Task: estimate the r²SCAN on r²SCAN+rVV10 geometries result for a free-standing (-111) film of 6 cation layers cut from monoclinic (P21/c) HfO2 (with 2 H2O taken up on each face, doped with 2 N for O and 1 O vacancy per 44 Å² cell, dopants in the outermost cation layer) (remark: the same calculation in r2SCAN+rVV10 missed its lab check).
Answer: segregation energy relative to the middle of the film (negative if favorable) -2.135 eV per N

Q: What does LDA on r²SCAN+rVV10 geometries give for a freestanding ZrO2 membrane with (100) faces and 6 cation layers, derived from the polar oIII polymorph (Pca2_1) (polar axis c, 1×2 cell, bare, doped with 1 N for O and 1 F for O per 51 Å² cell, dopants in the second cation layer) (remark: the same calculation in r2SCAN+rVV10 missed its lab check; the doped film is only metastable; the doped film is only metastable with the dopants in the middle)?
A: The segregation energy relative to the middle of the film (negative if favorable) is -0.124 eV per N.